DFT results

Calculations on Y4Ir7Ge6 [Im-3m] with PET-OMat-S (machine-learned potential) yield a shear modulus (Hill average) of 88.11 GPa, a Young's modulus (Hill average) of 221.5 GPa, an elastic constant C11 of 251.3 GPa, an elastic constant C12 of 102.2 GPa, an elastic constant C44 of 98.51 GPa and a Poisson's ratio (Hill average) of 0.257.
Calculations on Mn1 Rh6 Ta1 [P4/mmm] with PBEsol+SOC yield a calculated band gap of 0.0 eV.
Calculations on YAlCO [P63mc] with r²SCAN yield a calculated band gap of 1.7 eV.
With r²SCAN, we obtain for neutral cobalt on the iridium site (Co(Ir)) in Co3 Ir1 Si2 [Pmc21] (24-site supercell, all Δμ = 0 relative to the elemental phases) a formation energy of 0.4 eV.
With GGA-PBEsol, we obtain for the (11-20) surface of LiHoSe2 [R-3m] (4.0 Å film) a mean distance to the nearest neighbour of 2.547 Å, a distance between the film's outermost nuclei of 2.279 Å and a shortest distance between two atoms of 2.506 Å.
With HSE12, we obtain for a gadolinium-for-cadmium substitution (Gd(Cd)) in cadmium silicon diphosphide chalcopyrite (site fraction 1/8) a calculated widest gap near the Fermi level of 1.860 eV and a calculated gap between filled and empty levels of 0.000 eV. When undoped CdSiP2 (chalcopyrite, I-42d) is measured, the band gap is 2.1 eV (300 K).
Calculations on a (10-10) slab of Al1 Mg2 Pd4 Y1 [R-3m] (6.5 Å thick film) with r²SCAN yield a surface energy of 1.3 J/m².
With DFT-LDA, we obtain for a neutral vacant titanium site (Va(Ti)) in Br1 I5 Rb2 Ti1 [I4mm] (36-site supercell, all Δμ = 0 relative to the elemental phases) (remark: doubtful: it includes the strain energy of another functional's geometry) a formation energy of 4.5 eV.
With MS0, we obtain for a (100) slab of Be1 Te3 Zn2 [Imm2] (8.4 Å thick film) (remark: doubtful: it includes the strain energy of another functional's geometry) a surface energy of 0.3 J/m².
With PBEsol+DMFT, we obtain for the (110) surface of VWGe4 [P4/mmm] (4.6 Å film) a largest lasting moment of a d shell in the paramagnet of 1.353 μB, a largest instantaneous moment of a d shell of 2.334 μB and a mass enhancement of the quasiparticles of 1.723.
Calculations on Fe2 Pt3 [Fdd2] with HSEsol yield a net magnetic moment of 1.6 μB per atom.
Calculations on C15 TiCo2 with HSE12s yield a density of states within about 0.4 eV of the Fermi level of 0.839 states/eV per atom.
With DFT-LDA, we obtain for ordered CoGe0.2Si0.8 [P4/m] (remark: doubtful: it includes the strain energy of another functional's geometry) a formation energy of -0.5 eV per atom.
With r²SCAN, we obtain for a (010) slab of Bi1 Te2 Y3 [C2/m] (13.0 Å thick film) a work function of 2.9 eV.
With r²SCAN, we obtain for a hafnium-for-tantalum substitution (Hf(Ta)) in Si6 Ta1 Ti2 [C222] (site fraction 1/4) a lattice constant a of 4.757 Å, a lattice constant b of 8.202 Å, a lattice constant c of 6.579 Å, a mean distance from the doped site to its 10 nearest neighbours of 2.719 Å and a change in volume per atom of 1.007 %.
With HSE, we obtain for a niobium-for-germanium substitution (Nb(Ge)) in ilmenite-type zinc metagermanate (Nb doping level: 12.5%) a calculated widest gap near the Fermi level of 3.438 eV, a calculated gap between filled and empty levels of 0.990 eV, a net spin moment of the cell of 1 μB and a largest spin moment on one atom of 0.552 μB.
Calculations on a neutral Sn-on-Pb antisite (site 2 of 2) in Pb2CdSnTe4 [P4mm] (32-atom cell, from the pure elements) with r2SCAN+SOC (remark: doubtful: it includes the strain energy of another functional's geometry) yield a formation energy of 0.3 eV.
Calculations on the (11-20) surface of MgHgI2 [R-3m] (10.2 Å film) with AM05 yield an ionization potential of 5.0 eV.
With SevenNet-0 (machine-learned potential), we obtain for a germanium-for-silicon substitution (Ge(Si)) in β-zirconium monosilicide [Cmcm] (site fraction 1/12) a substitution energy of 0.3 eV.
Calculations on C1 La1 Si2 V2 [P4/mmm] with OFR2 yield a density of states within about 0.4 eV of the Fermi level of 0.647 states/eV per atom.
With r2SCAN+rVV10, we obtain for a zinc-for-cobalt substitution (Zn(Co)) (site 1 of 2) in C14 TaCo2 (site fraction 1/24) a density of states within about 0.4 eV of the Fermi level of 1.192 states/eV per atom, a spin polarisation near the Fermi level of -13.88 %, a net spin moment of the cell of 36.91 μB and a largest spin moment on one atom of 1.677 μB.
Calculations on a (001) slab of barium molybdate(VI) [P21/m] (22.4 Å thick film) with r²SCAN yield a surface energy of 0.3 J/m².
With HISS+SOC, we obtain for a (110) slab of Hf1 Mg1 Ni1 Zn1 [F-43m] (4.4 Å thick film) (remark: doubtful: it includes the strain energy of another functional's geometry) a surface energy of 1.4 J/m².
With HSE, we obtain for the (110) surface of V3Au2 [I4/mmm] (8.6 Å film) a calculated band gap of 0.0 eV.